Computed values

K$_2$ZrGe$_2$O$_7$ in C2/c
functional: HSE06
net moment: 0.00 μB/atom